{"formula": "RbIBr6", "sg": "R-3m, #166", "xc": "LAK", "remark": "doubtful: it relaxed to a cell whose proportions differ from the given one's by over 8%", "formation energy [eV/atom]": -0.7}
{"formula": "CoRuTi2Sb2", "sg": "R3m, #160", "xc": "PBEsol", "DOS within ~0.2 eV of E_F [states/eV per atom]": 0.896}
{"formula": "InVO3", "sg": "P6_3/mmc, #194", "xc": "LDA", "magnetic moment [μB/atom]": 0.4}
{"formula": "Y4Hf3Zr3O18", "sg": "Cm", "case": "at 5 GPa", "xc": "r2SCAN", "computed smallest direct gap [eV]": 3.445}